Compound; Space group; System; Method; Result
orthorhombic IrCo2Fe3; Cmmm, No. 65; 193Ir Mössbauer resonance; r2SCAN meta-GGA; quadrupole splitting (Ir) 0.10 mm/s
rhombohedral Sn3NaSbTe5; R3m, No. 160; 121Sb Mössbauer resonance; r2SCAN+rVV10; "quadrupole coupling (Sb) -0.04 mm/s; field gradient Vzz (Sb) 0.091 ×10²¹ V/m²; field gradient's asymmetry (Sb) 0.00"
monoclinic GaAu2Ag6; C2/m, No. 12; -; r2SCAN meta-GGA; "field gradient Vzz (Au) -2.82 ×10²¹ V/m²; field gradient's asymmetry (Au) 0.12; quadrupole coupling size (Au) 37.2 MHz; highest NQR line (Au) 18.7 MHz; field gradient Vzz (Ga) 3.98 ×10²¹ V/m²"
monoclinic AuPdV; C2/c, No. 15; 197Au Mössbauer resonance; r2SCAN meta-GGA; "quadrupole splitting (Au) -0.37 mm/s; field gradient Vzz (Au) -3.36 ×10²¹ V/m²; field gradient's asymmetry (Au) 0.47"